Calculated properties

TaTlCl₆ (space group C2/c, #15); G₀W₀@r²SCAN (with r²SCAN's spin-orbit coupling added); calculated direct bandgap E_g,dir (G0W0 with SOC): 4.65 eV; calculated E_g,dir − E_g (G0W0+SOC): 0.00 eV
ZnCaAsH (space group P4/nmm, #129); G₀W₀@r²SCAN (with r²SCAN's spin-orbit coupling added); calculated direct bandgap E_g,dir (G0W0 with SOC): 1.95 eV; calculated E_g,dir − E_g (G0W0+SOC): 0.05 eV
Sn₂Zn₂SbP₃ (space group Pmm2, #25); G₀W₀@r²SCAN (with r²SCAN's spin-orbit coupling added); calculated direct bandgap E_g,dir (G0W0 with SOC): 0.54 eV; calculated E_g,dir − E_g (G0W0+SOC): 0.13 eV
BiLi₅Se₄ (space group Immm, #71); G₀W₀@r²SCAN (with r²SCAN's spin-orbit coupling added); calculated direct bandgap E_g,dir (G0W0 with SOC): 2.32 eV; calculated E_g,dir − E_g (G0W0+SOC): 0.32 eV
Li4Ga2Si2O9 (space group P1); G₀W₀@r²SCAN (with r²SCAN's spin-orbit coupling added); calculated direct bandgap E_g,dir (G0W0 with SOC): 7.66 eV; calculated E_g,dir − E_g (G0W0+SOC): 0.25 eV
Ba6N3ClF2 (space group P-3m1); G₀W₀@r²SCAN (with r²SCAN's spin-orbit coupling added); calculated direct bandgap E_g,dir (G0W0 with SOC): 2.11 eV; calculated E_g,dir − E_g (G0W0+SOC): 0.00 eV
cubic barium fluoride (space group Fm-3m, #225); G₀W₀@r²SCAN (with r²SCAN's spin-orbit coupling added); calculated direct bandgap E_g,dir (G0W0 with SOC): 10.59 eV; calculated E_g,dir − E_g (G0W0+SOC): 0.10 eV
tetragonal silver iodide; G₀W₀@r²SCAN (with r²SCAN's spin-orbit coupling added); calculated direct bandgap E_g,dir (G0W0 with SOC): 2.52 eV; calculated E_g,dir − E_g (G0W0+SOC): 0.00 eV
CsBeH3 (space group Immm); G₀W₀@r²SCAN (with r²SCAN's spin-orbit coupling added); calculated direct bandgap E_g,dir (G0W0 with SOC): 7.41 eV; calculated E_g,dir − E_g (G0W0+SOC): 0.11 eV
Ge₂TeI₂ (space group P-3m1, #164); G₀W₀@r²SCAN (with r²SCAN's spin-orbit coupling added); calculated direct bandgap E_g,dir (G0W0 with SOC): 1.53 eV; calculated E_g,dir − E_g (G0W0+SOC): 0.00 eV
ScO(OH) (scandium oxyhydroxide) (space group R3m, #160); G₀W₀@r²SCAN; calculated direct bandgap E_g,dir (G0W0 with SOC): 8.07 eV; calculated E_g,dir − E_g (G0W0+SOC): 0.21 eV
ScI₃ (scandium iodide) (space group P6₃/mmc, #194); G₀W₀@r²SCAN (with r²SCAN's spin-orbit coupling added); calculated direct bandgap E_g,dir (G0W0 with SOC): 3.39 eV; calculated E_g,dir − E_g (G0W0+SOC): 0.00 eV